Computed values

Compound  Symmetry  Case  Functional  Remark  Result
Ba4Zn2AsPBi2  Cm, #8  (001) in-plane biaxial strain of +1.5%  DFT (PBE)  doubtful  directionally averaged hole effective mass (harmonic mean) 0.257 m_0
Mg3Hg3Se5S  Cm, #8  (001) in-plane biaxial strain of +1%  DFT (PBE)  doubtful: the gap is so narrow that the bands may be inverted  directionally averaged hole effective mass (harmonic mean) 0.137 m_0
WMoSeTe3  P3m1, #156  under biaxial strain of +1% in the (0001) plane, other dimensions fixed  DFT (LDA)  -  directionally averaged hole effective mass (harmonic mean) 1.269 m_0
AlIn3O6  R3  -  DFT (PBE)  doubtful  directionally averaged hole effective mass (harmonic mean) 2.689 m_0
In2GaAl2P5  Imm2, #44  -  DFT (LDA)  -  directionally averaged hole effective mass (harmonic mean) 0.368 m_0
MgZnSe2  Cm, #8  (100) in-plane biaxial strain of -1.6%  DFT (PBEsol)  -  directionally averaged hole effective mass (harmonic mean) 0.381 m_0; strain energy per atom 3.374 meV atom⁻¹; average in-plane stress (σxx + σyy)/2 (tensile > 0) -1.347 GPa
Ge7Si3  R3m, #160  (10-10) in-plane biaxial strain of -1.6%  DFT (PBE)  doubtful: the gap is so narrow that the bands may be inverted  directionally averaged hole effective mass (harmonic mean) 0.083 m_0
La5YO9  R3  -  DFT (LDA)  doubtful  directionally averaged hole effective mass (harmonic mean) 2.188 m_0
Mg2HgO3  P-3m1  -  DFT (PBEsol)  doubtful  directionally averaged hole effective mass (harmonic mean) 1.017 m_0
W2MoO9  Cmmm  -2.4% uniaxial strain along [010]  DFT (PBE)  doubtful: the gap is so narrow that the bands may be inverted  directionally averaged hole effective mass (harmonic mean) 1.850 m_0
2H-aluminum monophosphide  -  -  TASK  -  directionally averaged hole effective mass (harmonic mean) 0.512 m_0
Ga4PAsSb2  I-4, #82  -  DFT (LDA)  -  directionally averaged hole effective mass (harmonic mean) 0.086 m_0; GH 40.96 GPa; Hill-averaged Young's modulus 102.3 GPa; elastic stiffness c11 106.5 GPa; elastic stiffness c12 48.20 GPa
CdZnSe2  Cm, #8  (001) in-plane biaxial strain of -0.8%  DFT (PBEsol)  -  directionally averaged hole effective mass (harmonic mean) 0.204 m_0; strain energy per atom 0.913 meV atom⁻¹; average in-plane stress (σxx + σyy)/2 (tensile > 0) -0.618 GPa
Ge2ZrSiO6  Pmm2, #25  -  DFT (r2SCAN)  -  directionally averaged hole effective mass (harmonic mean) 0.600 m_0
SnGeHf2O6  -  two-dimensional structure, in-plane strain: +1.5%, biaxial  DFT (PBEsol)  -  directionally averaged hole effective mass (harmonic mean) 1.233 m_0; average in-plane stress (tensile positive) 2.099 N/m
BaSrTiSnO6  Pmmm  at 2.5 GPa  GLLB-SC  doubtful  directionally averaged hole effective mass (harmonic mean) 1.413 m_0
Mg2Zn2S3Se  Amm2  +2% biaxial strain in the (100) plane, other dimensions held  DFT (PBE)  -  directionally averaged hole effective mass (harmonic mean) 0.507 m_0; strain energy per atom 7.179 meV atom⁻¹; average in-plane stress (σxx + σyy)/2 (tensile > 0) 2.576 GPa
InS  -  sheet, +1.6% uniaxial strain in its plane, at right angles to a shortest lattice vector, other dimensions held  PBEsol+D3(BJ)  doubtful  directionally averaged hole effective mass (harmonic mean) 3.089 m_0
Rb4Br3Cl  Pm-3m, #221  -  MS2  -  directionally averaged hole effective mass (harmonic mean) 1.721 m_0
Ba2LaSbO6  C2/m, #12  -  WC  doubtful  directionally averaged hole effective mass (harmonic mean) 5.491 m_0
WMo3Te8  Pmm2, #25  -  r²SCAN+rVV10  doubtful  directionally averaged hole effective mass (harmonic mean) 1.375 m_0
GeSi2  C2/c, #15  under biaxial strain of -3.6% in the (001) plane, other dimensions fixed  DFT (PBE)  doubtful: the gap is so narrow that the bands may be inverted  directionally averaged hole effective mass (harmonic mean) 0.226 m_0
MgZnO2  P3m1, #156  -  DFT (PBEsol)  -  directionally averaged hole effective mass (harmonic mean) 0.982 m_0
fluorite cadmium difluoride  -  -  rSCAN  -  directionally averaged hole effective mass (harmonic mean) 2.714 m_0